spinel ZnIn2O4 (Fd-3m) | phonons at Γ and the response to a field (r2SCAN) | static relative permittivity supplied to AMSET: 10.5 | effective energy of the polar optical phonons: 66 meV
Al2BiSb (I-42d, tetragonal) | phonons at Γ and the response to a field (r2SCAN+rVV10) | static relative permittivity supplied to AMSET: 13.4 | effective energy of the polar optical phonons: 36 meV